Compound; Case; Functional; Remark; Result
bilayer of H-WSTe (S-W-Te from the bottom) in AbA BcB stacking; site order: bottom to top, uppercase = anion; LDA; not checked against measurements; "interlayer spacing d (between the facing atomic planes) 3.062 Å; potential step (top vacuum minus bottom vacuum) 2429.2 mV; interlayer shear mode frequency in the rigid-layer approximation 19.3 cm^-1; rigid-layer compressional mode frequency 27.2 cm^-1"
amorphous oxide with a metal composition of In:Ga:Zn = 1:3:6; "O atom (bonded to 1 Ga and 3 Zn; 3.09 Å from the defect) (the higher in coupling of 2 such) at an O vacancy (charge 0; the missing O was bonded to 1 Ga and 3 Zn; nearest metals Zn at 1.4 Å, Ga at 1.6 Å, Zn at 2.4 Å, Zn at 2.6 Å and Zn at 3.3 Å)"; r2SCAN; "such values missed their lab check; a learned potential made the glass; includes a lasting rearrangement of the glass"; "nuclear quadrupole coupling constant C_Q of ¹⁷O 3.00 MHz; electric-field-gradient (EFG) asymmetry η 0.20"